First-principles data

At the DD-RSH-CAM level, the Clᵢ defect in α-NbO₂ (remark: this charge state isn't settled) shows a r_min(Cl–O), charge state q = +4 of 2.38 Å, a r_min(Cl–O), charge state q = +1 of 2.37 Å and a r_min(Cl–O), charge state q = -1 of 2.36 Å.